With rev-vdW-DF2, we obtain for the surface reaction IrO(Me-amd)(ads) → IrO(ads) + Me-amd(ads) on Ir(111) (Me-amd: N,N'-dimethylacetamidinate) (remark: this method missed its lab check) an activation barrier from the adsorbed reactant of 0.13 eV.
Calculations on an O atom (bonded to 3 Hf at 2.04 to 2.09 Å; 5.0 Å into the amorphous HfO2 from the interface) in a stack of HfO₂ on the In-terminated (001) face of InP with PBEsol ΔSCF on HSE06 geometries (remark: atoms' shifts narrowly missed their lab check; one small model of the interface) yield a core-level O 1s binding-energy shift (relative to the mean line inside the amorphous HfO2) of -0.04 eV, an initial-state part of the O 1s shift (relative to the mean line inside the amorphous HfO2) of -0.10 eV and a final-state (screening) part of the O 1s shift (relative to the mean line inside the amorphous HfO2) of 0.06 eV.
With ωB97M-V without VV10//ωB97X-D3(BJ), we obtain for gaseous BH(OH) (name: hydrido(hydroxo)boron) a dipole moment of 1.36 D.
With RPBE on r2SCAN+rVV10 geometries, we obtain for a shorted capacitor of tetragonal (P4mm) PbTiO3 (001) between SrO-ended SrRuO3(001) electrodes (17 cation planes thick, ending in TiO2, cubic perovskite SrRuO3 strained to fit the film, abrupt single-domain model, with Zr in place of all the outermost cations at its top interface) (remark: not checked against measurements; sensitive to spin; a band edge is near the Fermi level in r2SCAN+rVV10, so carriers may spill into the film; carriers spilled into the film in r2SCAN+rVV10, so barriers and fields reflect a pinned band edge, not the interface) a difference between the polarities in the two interfaces' mean electron barrier (polarized up minus down) of 0.54 eV.
Calculations on H₂ on mono-Cl-terminated Ge(100)-(2×1), both dimer atoms carrying one Cl each (undissociated, 0.78 molecules/nm²) with r2SCAN+rVV10 (remark: not checked against measurements) yield an adsorption energy (negative if bound) of -0.04 eV.
Calculations on a Ga atom (bonded to 4 O; 3.84 Å from the defect) at an O vacancy holding one H (charge +1; as H on metal; the missing O was bonded to 1 In, 1 Ga and 2 Zn; nearest metals Zn at 1.8 Å, In at 2.2 Å, Zn at 2.3 Å, Zn at 3.0 Å and Ga at 3.1 Å) in melt-quenched amorphous InGaZnO₄ (quench rate 3 K/ps) with HSE06 on r2SCAN geometries (remark: such values missed their lab check; a learned potential made the glass) yield a quadrupole coupling C_Q of ⁷¹Ga of 7.7 MHz.
Calculations on an O atom (bonded to 4 In; 3.45 Å from the defect) at an O vacancy (charge 0; the missing O was bonded to 1 In, 1 Ga and 2 Zn; nearest metals Zn at 1.5 Å, Ga at 1.7 Å, In at 1.9 Å, Zn at 2.6 Å and Zn at 3.6 Å) in In-Ga-Zn oxide (amorphous, 2:1:2 metal atomic ratio) with r2SCAN (remark: not checked against measurements; a learned potential made the glass; with the core hole its sign may differ) yield an initial-state O 1s binding-energy shift (relative to its element's mean in the defect-free film) of -0.06 eV and an initial-state O 1s binding-energy shift (relative to the same atom without the defect) of -0.08 eV.
With transition-state theory on rev-vdW-DF2//r2SCAN+rVV10, we obtain for the reaction O-H* + Ru(tmm)(CO)3 → O-Ru(CO)3(tmm·H)* (Ru(tmm)(CO)3 = tricarbonyl(trimethylenemethane)ruthenium) at a full inhibitor layer of aniline (bound by aniline + OH* → C6H6N* + H2O; 2.7 per nm²) on amorphous TiO2 with 4.1 OH per nm² (1.46 nm² cell, gas at 10 Pa) (remark: not checked against measurements; an unconfirmed saddle; one patch of a glass that a learned potential made; with estimated vibrations) a Arrhenius activation energy of the reaction from the adsorbed state (250 °C) of 1.55 eV, a log10 of the rate constant of the reaction from the adsorbed state in s⁻¹ (250 °C) of -2.4 and a log10 of the reaction probability per collision (250 °C) of -13.4.